Calculated properties

| Formula | Space group | Case | Functional | Remark | Formation energy [eV per atom] |
|---|---|---|---|---|---|
| orthorhombic RbKS3 | Cmc2_1 | - | MACE-MPA-0 (machine-learned potential) | - | -0.81 |
| NiAs-type TiTe | - | - | MS2 | doubtful: it includes the strain energy of another functional's geometry | -0.70 |
| orthorhombic Ga3PAs2 | Pmm2 | - | PET-OMAD-S (machine-learned potential) | - | -0.34 |
| hexagonal PrMn3FeB | P6/mmm | - | GGA-PBE | - | 0.01 |
| InGa2P3 | P3m1 | - | PBEsol+D3(BJ) | doubtful: it includes the strain energy of another functional's geometry | -0.25 |
| BaFe2HfO6 | R3 | - | GGA-PBEsol | - | -2.27 |
| tetragonal Sr2RuSnO6 | P4/mcc | - | GGA-PBE | - | -1.97 |
| BaSr2Ti3O9 | P-3m1 | - | GGA-PBEsol | - | -3.27 |
| tetragonal FeNbO4 | I-4m2 | - | vdW-DF-C09 | not the ground state | -2.15 |
| rhombohedral In4Ga3As7 | R3m | R3m order with 43% unlike pairs | PET-OMAD-S+D3(BJ) (machine-learned potential) | - | -0.16 |
| orthorhombic SnPb2SeTe2 | Imm2 | - | GGA-PBE | - | -0.41 |
| monoclinic Hf3SnO8 | P2/m | - | r²SCAN | - | -3.39 |
| orthorhombic GeAs2STe3 | Imm2 | - | GGA-PBE | - | 0.08 |
| monoclinic ordered Ta0.5Nb0.5P | C2 | - | GGA-PBE | - | -1.00 |
| orthorhombic ordered W0.25Mo0.75S2 | Pmm2 | - | rev-vdW-DF2 | - | -1.02 |
| rhombohedral La5YO9 | R3 | - | SevenNet-0 (machine-learned potential) | - | -3.47 |